DFT results

According to r2SCAN, an In atom (with a share of the trapped electrons; neighbours O at 2.08, 2.16 and 2.19 Å; H at 2.24 Å; nearest metal Zn at 2.56 Å; 1.97 Å from the defect) at an O vacancy holding one H (charge -1; as H on metal; the missing O was bonded to 2 In and 2 Zn; nearest metals Zn at 1.8 Å, In at 2.0 Å, Zn at 2.3 Å, In at 2.7 Å and In at 3.7 Å) in a-In–Ga–Zn–O with cation ratio In:Ga:Zn = 5:1:6 (remark: a learned potential made the glass; it may ionize in a larger cell; metals trap two of the electrons, and in HSE06 such forms are almost never as stable as charge +1) has an increase in s-electron count within the atomic sphere relative to the same atom without the defect of 0.12.
At the RPBE level, a single Mo adatom on bare NiAl(110) (unreacted with the surface) (remark: the same calculation in r2SCAN+rVV10 missed its lab check) shows an adatom adsorption energy vs. free atom, sign chosen so that positive means bound of 2.40 eV.
At the HISS level, Li on Ga's site in β-Ga2O3 (C2/m) (on the Ga site with 4 O neighbours at a mean 1.84 Å, net spin 3 μB at charge +1 and 2 μB at charge 0, in a metastable form at charge 0) (remark: the spin is unsure; this method missed its lab check) shows a (0/1+) level relative to the valence band maximum of 1.77 eV and a (0/1+) level's depth below the conduction band minimum of 3.62 eV.
At the r2SCAN level, N on O's site in amorphous In-Ga oxide (In:Ga = 2:1) (at an O site originally bonded to Ga at 1.92 Å, Ga at 1.94 Å, In at 2.06 Å) (remark: a learned potential made the glass; not checked against measurements, and a related check on crystals missed; a single hole may be bound too weakly; one site in one model; in a larger cell the conduction band may take its electrons) shows an effective electron correlation energy (U) of -0.11 eV.
At the PBEsol on r²SCAN geometries level, Si impurity in W (tungsten) (Im$\bar{3}$m) (remark: the same calculation in r2SCAN missed its lab check on differences between solutes) shows an equilibrium vacancy-mechanism diffusion activation energy Q, measured from its lowest-energy site of 4.98 eV.
At the r2SCAN level, polar orthorhombic (Pca21) Hf0.5Zr0.5O2 with Ce on 6.25% of the cation sites ((111) film at 0% biaxial strain, one quasi-random Hf15Zr15Ce2O64 cell, uniform polarization reversal through the tetragonal structure) (remark: not checked against measurements) shows an energy barrier to polarisation reversal, ΔE$_b$ of 51.3 meV per formula unit, an E$_{reversed}$ − E$_{initial}$ (dopants fixed in place) of 3.0 meV per formula unit and a spontaneous polarization P$_s$ (half the switched charge along c) of 49.4 μC cm⁻².
According to optB88-vdW//rev-vdW-DF2, MoO$_2$(ads) → MoO(ads) + O(ads) on Si-terminated Mo$_3$Si(110) (remark: this method puts whole depositions too far uphill) has a ΔE$_{rxn}$ (species adsorbed separately) of 0.82 eV.
At the transition-state theory on HSE06-D3(BJ)//r²SCAN+rVV10 level, the reaction Hf(NMe2)4 → HfC8H24N4(H2)* (in which the surface's O-H bond parts, with what it took from the surface in brackets; Hf(NMe2)4 = tetrakis(dimethylamido)hafnium) at a full inhibitor layer of acetic acid (bound by AcOH + OH* → C2H3O2* + H2O; 3.4 per nm²), less one molecule per cell, on amorphous WO3 with 4.1 OH per nm² (a model of tungsten's native oxide) (1.46 nm² cell, gas at 10 Pa) (remark: not checked against measurements; one patch of a glass that a learned potential made; with estimated vibrations) shows a log10 of the net rate per site in s⁻¹ at 150 °C, ignoring competing reactions of 0.6, a log10 of the net rate per site in s⁻¹ at 250 °C, ignoring competing reactions of -0.5 and a log10 of the net rate per site in s⁻¹ at 350 °C, ignoring competing reactions of -1.3.